| Crystal | Space group | System | Functional | Remark | Result |
|---|---|---|---|---|---|
| rhombohedral NbPtSnTe<sub>6</sub> | R3, rhombohedral | - | r²SCAN+rVV10 | - | volume 29.2 Å³/atom |
| monoclinic C<sub>20</sub>H<sub>8</sub>S<sub>2</sub> | P2<sub>1</sub>/c, monoclinic | - | HSE06+D3(BJ) | - | calculated band gap 2.56 eV |
| rhombohedral BiFeNbO<sub>6</sub>Sr | R3, rhombohedral | (0001) plane strained biaxially by -1.5% | PBEsol | - | net magnetic moment 0.40 μB/atom |
| tetragonal FeMnNiPt<sub>3</sub> | P4mm, tetragonal | at 2 GPa | PBEsol | not the ground state | volume 13.3 Å³/atom |